crystal & symmetry & case & method & result & measured \\
\hline
Pt$_{5}$Si$_{2}$ & I4/mmm & - & r2SCAN meta-GGA & mass density 15.47 g/cc; cohesive energy E$_{c}$ 6.04 eV per atom; N(E$_{F}$) 0.255 per eV per atom & - \\
LiLaMnTe$_{3}$ & P6$_{3}$22 & - & r2SCAN meta-GGA & mass density 5.37 g/cc; cohesive energy E$_{c}$ 3.79 eV per atom & - \\
MgI$_{2}$ & I$\bar{4}$2d & spin-unpolarized & r2SCAN meta-GGA & mass density 3.58 g/cc; cohesive energy E$_{c}$ 2.59 eV per atom & MgI2 (P-3m1): cohesive energy = 174.3 kcal/mol (298 K); MgI2 (hexagonal, P-3m1): density = 4.43 g/cm³ \\
LuTa$_{2}$B$_{6}$ & P6/mmm & - & r2SCAN meta-GGA & mass density 11.62 g/cc; N(E$_{F}$) 0.20 per eV per atom & - \\